PBEsol predicts that CaPd4In2 in I4/mcm has a formation energy per atom of -0.60 eV/atom.

r2SCAN gives Fe_Zn in wurtzite ZnSe in P6_3mc (5.56% Fe) (remark: doubtful: the run may have ended in a false, metastable or unconverged electronic or spin state) a calculated highest occupied to lowest unoccupied eigenvalue gap of 0.000 eV.

r2SCAN predicts that Ti_Al (site 2 of 3) in Al3B5P5As3 in P3m1 (1 in 9) has a unit-cell parameter a of 3.456 Å, a c of 24.01 Å, an average bond length at the dopant site (4 nearest neighbors) of 2.344 Å and a volume change per atom of -0.409 %.

MACE-MPA-0 (machine-learned potential) gives SrScHfPt2 in I-4m2 a formation energy per atom of -0.94 eV/atom.

PBEsol predicts that Rh substituting for Ge (site 2 of 2) in Ge3N4 in P31c (1 in 12) has a ΔE_sub of 4.24 eV.

MACE-MPA-0 (machine-learned potential) gives the (100) facet of ScSeS in P2_1 (14.7 Å film) (remark: doubtful: the cells may differ in a second way, such as a distortion that only some of them made, so their differences needn't come from the stated change) a surface energy per unit area of 0.52 J/m2.

HSE06 gives a (10-10) thin film of MgAl2B6 (about 14 Å thick ({11-20} on the underlying hexagonal axes), with Ga for the outermost Al) a vacuum work function of 4.88 eV.

HSE06 predicts that the (11-20) facet of BaNiCu2 in R3m (4.2 Å film) has a density of states within about 0.2 eV of the Fermi energy of 0.411 states/eV per atom.

PBEsol gives the (010) surface of InAl4P4As in Imm2 (7.9 Å film) an ionization energy of 5.17 eV.

mBEEF predicts that Nb_Bi in Bi2O2Se in I4/mmm (1 in 10) has a total spin moment per cell of 1.926 Bohr magnetons and a largest atomic spin magnetic moment of 1.277 Bohr magnetons.

r2SCAN+SOC predicts that the (010) facet of Sc3Ga2N5 in Immm (8.9 Å film) has an E_vac − E_CBM of 2.96 eV.

LDA predicts that Si_Ge in V7Ge in Pm-3 (1 in 4) (remark: doubtful: it includes the strain energy of another functional's geometry) has a ΔE_sub of -0.43 eV.

optB88-vdW gives V12Al3Sn in Fm-3 a density of states within about 0.4 eV of the Fermi energy of 1.422 states/eV per atom.

r2SCAN+D3(BJ) gives Ta_i (q = 0) in HfTa2SnSe8 in P2/m (36-atom cell) a maximum host-atom displacement of 3.307 Å.

LDA predicts that C_i (q = 0) in Ti3Pd5 in Ibam (32-atom cell) has a density of states within about 0.4 eV of the Fermi energy of 0.769 states/eV per atom.

N12 predicts that v_Ir (q = 0) (site 3 of 3) in Y2Ir4Ge3Si in P-4m2 (30-atom cell) has a density of states within about 0.4 eV of the Fermi energy of 0.448 states/eV per atom.

PBEsol gives TlCuZrSe3 in Cmcm a V/N of 22.8 Å³ per atom.

rev-vdW-DF2 gives AsP2S6 in P-31m a density of states within about 0.4 eV of the Fermi energy of 0.351 states/eV per atom, a G_VRH of 19.60 GPa, a Hill-averaged Young's modulus of 50.58 GPa, a maximum zone-centre vibrational frequency of the computational cell of 472.4 cm-1, a mixing energy relative to AsS2 and PS2 in the P-3m1 structure of -13.40 meV per atom and a ν_VRH of 0.290.

vdW-DF2 predicts that N_S (next to 2 S) in KTlS3 in Cc (1 in 18) (remark: doubtful: it includes the strain energy of another functional's geometry) has a ΔE_sub of 2.06 eV.

vdW-DF2 gives Ni substituting for Cu in PtAgCu2 in I4/mmm (1 in 16) (remark: doubtful: it includes the strain energy of another functional's geometry) a ΔE_sub of 0.36 eV.

HSE06 predicts that the (110) facet of AuAgSb in F-43m (13.6 Å film) has a vacuum work function of 4.85 eV.

HISS predicts that the (100) facet of PbO2 in C2/m (7.8 Å film) has an E_vac − E_CBM of 7.26 eV.

OFR2 gives Zr_Ca (q = 0) in Ca2ZrPd9 in P4/mmm (24-atom cell) a density of states within about 0.4 eV of the Fermi energy of 0.625 states/eV per atom.

HSE06 predicts that the (110) facet of Ru2PtNiAl4 in P4mm (10.6 Å film) (remark: doubtful: it includes the strain energy of another functional's geometry) has a surface energy per unit area of 2.00 J/m2.

PBEsol gives the (100) facet of LaNiAs2 in P4/nmm (9.9 Å film) a vacuum work function of 3.78 eV.

HSE06 gives Mg2PdAu6 in C2/m a density of states within about 0.4 eV of the Fermi energy of 0.242 states/eV per atom.

PBEsol gives Sn_Al (next to 3 Mg and 6 Y) in MgYAl in P31m (1 in 9) a density of states within about 0.4 eV of the Fermi energy of 0.452 states/eV per atom.

PBEsol gives the (100) facet of In4AlP2Sb3 in C2 (4.9 Å film) an E_vac − E_CBM of 4.44 eV.

r2SCAN predicts that a neutral Si vacancy (site 5 of 6) in PtPd3Ni4Si8 in Pm (32-atom cell) has a mean radial shift ⟨Δr⟩ of the defect's first neighbours (negative if inward) of 0.029 Å and a maximum host-atom displacement of 0.125 Å.

r2SCAN predicts that FeGa4Al in I4/mcm has a density of states within about 0.4 eV of the Fermi energy of 0.387 states/eV per atom, a degree of spin polarisation around EF of -33.24 % and a largest atomic spin magnetic moment of 1.706 Bohr magnetons.

HSE06 predicts that the (010) facet of CaAl2O4 in P2_1/m (7.5 Å film) has a calculated energy band gap of 5.31 eV.

r2SCAN predicts that TlIn3ZrTe4 in P-1 has a mass density of 6.393 g/cc, a mean NN distance of 3.021 Å, a unit-cell parameter a of 7.624 Å, a lattice parameter b of 8.616 Å, a c of 9.823 Å and an average distance between Tl and its 4 nearest neighbours of 3.373 Å.